Calculated properties

Calculations on a neutral germanium antisite on the silicon site (GeSi) (site 5 of 5) in C1 Ge5 Si5 Sn1 [#8] (36-atom host supercell) with GFN1-xTB (tight binding) yield a mean density of states in a window of roughly ±0.4 eV centred on E$_{F}$ of 0.135 states/eV per atom.

Calculations on aluminum on the platinum site (AlPt) in 1T-PtSe$_{2}$ (on 1 of 9 sublattice sites) with rSCAN yield a mean density of states in a window of roughly ±0.4 eV centred on E$_{F}$ of 0.186 states/eV per atom.

With PBEsol, we obtain for a neutral yttrium antisite on the copper site (YCu) in Cu1 Sc1 Y1 [#107] (27-atom host supercell) a mean density of states in a window of roughly ±0.4 eV centred on E$_{F}$ of 1.202 states/eV per atom.

With HSE06, we obtain for neutral interstitial argon (Ar$_{\mathrm{i}}$) in B1 Ca1 Pt3 [#162] (30-atom host supercell) a mean density of states in a window of roughly ±0.4 eV centred on E$_{F}$ of 0.224 states/eV per atom.

Calculations on Hf2 Rh1 Ti3 [#166] with optPBE-vdW yield a mean density of states in a window of roughly ±0.4 eV centred on E$_{F}$ of 1.220 states/eV per atom.

Calculations on Ni1 P1 Zr4 [#124] with r2SCAN+rVV10+SOC yield a mean density of states in a window of roughly ±0.4 eV centred on E$_{F}$ of 0.848 states/eV per atom.

Calculations on MgScNi [P4/mmm] with HSE06 yield a mean density of states in a window of roughly ±0.4 eV centred on E$_{F}$ of 0.465 states/eV per atom.

With HSE06, we obtain for P substituting for S in V5S4 [I4/m] (1 in 12) a mean density of states in a window of roughly ±0.4 eV centred on E$_{F}$ of 0.404 states/eV per atom.

With HISS, we obtain for a neutral silver-site vacancy (VAg) in Ag2 Si4 Y3 [#12] (27-atom host supercell) a mean density of states in a window of roughly ±0.4 eV centred on E$_{F}$ of 0.260 states/eV per atom.

Calculations on YIr2Si2 [Cmme] with r2SCAN yield a mean density of states in a window of roughly ±0.4 eV centred on E$_{F}$ of 0.445 states/eV per atom.

With optB88-vdW, we obtain for carbon on the nitrogen site (CN) (next to 1 Hf and 5 Zr) in Hf1 N4 Zr3 [#12] (C doping level: 6.25%) a mean density of states in a window of roughly ±0.4 eV centred on E$_{F}$ of 0.324 states/eV per atom.

Calculations on lead on the germanium site (PbGe) in Ge1 Rh2 Si1 Sr1 [#107] (on 1 of 5 sublattice sites) with PBEsol yield a mean density of states in a window of roughly ±0.4 eV centred on E$_{F}$ of 0.357 states/eV per atom.

Calculations on Hf1 Pd1 Sb1 [#189] with N12 yield a mean density of states in a window of roughly ±0.4 eV centred on E$_{F}$ of 0.614 states/eV per atom.

Calculations on TiRuRhIn [F-43m] with PBEsol yield a mean density of states in a window of roughly ±0.4 eV centred on E$_{F}$ of 0.261 states/eV per atom.

With HISS, we obtain for neutral interstitial hydrogen (H$_{\mathrm{i}}$) in Ag3 In1 Mg2 [#65] (36-atom host supercell) a mean density of states in a window of roughly ±0.4 eV centred on E$_{F}$ of 0.172 states/eV per atom.

Calculations on Ag substituting for Ca in CaAuBi [F-43m] (1 in 8) with HSE06 yield a mean density of states in a window of roughly ±0.4 eV centred on E$_{F}$ of 0.123 states/eV per atom.

With LDA (VWN), we obtain for Al1 Ge1 La1 Pb1 [#156] a mean density of states in a window of roughly ±0.4 eV centred on E$_{F}$ of 0.487 states/eV per atom.

With PBEsol, we obtain for Al7 Co1 Ni3 Rh3 [#1] a mean density of states in a window of roughly ±0.4 eV centred on E$_{F}$ of 0.507 states/eV per atom.

With HSE06, we obtain for a neutral rhodium-site vacancy (VRh) in Pt5 Rh1 Y2 [#55] (32-atom host supercell) a mean density of states in a window of roughly ±0.4 eV centred on E$_{F}$ of 0.592 states/eV per atom.

Calculations on W substituting for Ta in TaGe2 [P3212] (1 in 9) with vdW-DF3-opt2 yield a mean density of states in a window of roughly ±0.4 eV centred on E$_{F}$ of 0.325 states/eV per atom.

With optPBE-vdW, we obtain for phosphorus on the arsenic site (P$_{\mathrm{As}}$) (next to 3 As, 2 Mo and 1 V) in As4 Mo1 V1 [#8] (on 1 of 24 sublattice sites) a mean density of states in a window of roughly ±0.4 eV centred on E$_{F}$ of 0.481 states/eV per atom.

With HSE06, we obtain for a neutral nickel-site vacancy (VNi) (next to 3 Ga, 4 Ni, 3 Sc and 1 Ti) in Ga2 Ni4 Sc1 Ti1 [#187] (32-atom host supercell) a mean density of states in a window of roughly ±0.4 eV centred on E$_{F}$ of 0.465 states/eV per atom.

Calculations on tantalum on the zirconium site (TaZr) in C4 Mo2 Si1 Zr1 [#156] (on 1 of 4 sublattice sites) with r2SCAN+SOC yield a mean density of states in a window of roughly ±0.4 eV centred on E$_{F}$ of 0.316 states/eV per atom.

Calculations on a neutral molybdenum-site vacancy (VMo) (site 1 of 2) in C2 Mo2 Nb1 W1 [#4] (24-atom host supercell) with SOGGA yield a mean density of states in a window of roughly ±0.4 eV centred on E$_{F}$ of 0.486 states/eV per atom.

With BEEF-vdW, we obtain for indium on the tin site (InSn) in Bi1 La6 Sn1 [#123] (on 1 of 4 sublattice sites) a mean density of states in a window of roughly ±0.4 eV centred on E$_{F}$ of 1.342 states/eV per atom.

With optB88-vdW, we obtain for a neutral niobium-site vacancy (VNb) in Nb4 Si1 Zn1 [#124] (24-atom host supercell) a mean density of states in a window of roughly ±0.4 eV centred on E$_{F}$ of 0.781 states/eV per atom.

Calculations on a neutral barium-site vacancy (VBa) in Ag1 Al3 Ba1 [#107] (25-atom host supercell) with r2SCAN yield a mean density of states in a window of roughly ±0.4 eV centred on E$_{F}$ of 0.431 states/eV per atom.

With r2SCAN, we obtain for aluminum on the magnesium site (AlMg) in In9 Mg2 Sn1 [#123] (on 1 of 4 sublattice sites) a mean density of states in a window of roughly ±0.4 eV centred on E$_{F}$ of 0.416 states/eV per atom.

Calculations on silicon on the aluminum site (SiAl) (6-fold site) in Al7 Pd2 Y3 [#166] (Si doping level: 14.3%) with rMGGAC (remark: doubtful: the average over energy may be far from the value at the Fermi level itself, and can even change the other way) yield a mean density of states in a window of roughly ±0.4 eV centred on E$_{F}$ of 0.383 states/eV per atom.

Calculations on a neutral palladium-site vacancy (VPd) (site 4 of 5) in In1 Mg1 Pd14 [#123] (32-atom host supercell) with r2SCAN+SOC yield a mean density of states in a window of roughly ±0.4 eV centred on E$_{F}$ of 1.075 states/eV per atom.

Calculations on a neutral Si-on-Ni antisite (next to 8 Ni and 4 Si) in Ni5Ga2Si [I4/mmm] (32-atom cell) with BEEF-vdW (remark: doubtful: the average over energy may be far from the value at the Fermi level itself, and can even change the other way) yield a mean density of states in a window of roughly ±0.4 eV centred on E$_{F}$ of 0.534 states/eV per atom.

Calculations on S3 Se1 Sn1 W1 [#44] with r2SCAN yield a mean density of states in a window of roughly ±0.4 eV centred on E$_{F}$ of 0.310 states/eV per atom.